Calculated properties

Compound & Symmetry & Method & Remark & Result \\
\hline
WTiMo2C4 & Pmm2, no. 25 & SevenNet-0 (machine-learned potential) & without LO-TO splitting & highest zone-center phonon frequency 656 cm⁻¹ \\
Mn3Co4Si & I4/mmm, no. 139 & PET-OMat-S (machine-learned potential) & - & shear modulus (Hill average) 101.6 GPa; Young's modulus (Hill average) 262.7 GPa; elastic constant C11 375.3 GPa; elastic constant C12 96.11 GPa; elastic constant C13 167.7 GPa; elastic constant C33 293.6 GPa \\
Cd2Hg2SeTe3 & P3m1 & MACE-MPA-0 (machine-learned potential) & - & bulk modulus 35 GPa \\
CuAg3 & Pm-3m, no. 221 & r2SCAN+SOC & - & volume 15.9 Å³ per atom \\